DFT (r2SCAN) run on CoPt₄Zn [P4/mmm] (remark: doubtful: it includes the strain energy of another functional's geometry) finished: E_form = -0.29 eV/atom
hybrid DFT (HSE06) run on MgRh₂Al [P4/mmm] (remark: doubtful: it includes the strain energy of another functional's geometry) finished: E_form = -1.07 eV/atom
PET-OMat-S (machine-learned potential) run on NiCu₆Ru₂ [Immm] finished: E_form = 0.23 eV/atom
hybrid DFT (HSE06) run on SnTaO₃ [C2] (remark: doubtful: it includes the strain energy of another functional's geometry) finished: E_form = -2.23 eV/atom
DFT (r2SCAN) run on V4AgGaC2 [P-6m2] finished: E_form = -0.46 eV/atom
MACE-MPA-0 (machine-learned potential) run on CsAuO [I4/mmm] finished: E_form = -0.94 eV/atom
DFT (PBEsol) run on ZnSiSb2 [I-42d] finished: E_form = 0.05 eV/atom
PET-MAD-S 1.6+D3(BJ) (machine-learned potential) run on SbSeCl [C2/m], sheet, 1 layer finished: E_form = -0.57 eV/atom